Computed values

HgSSe$_2$Zn$_2$ (space group Imm2, #44) by HSE => volume per atom 24.0 Å^3/atom
PtTe (space group R-3m, #166) by SG4 => density of states within about 0.4 eV of the Fermi energy 0.449 states/eV per atom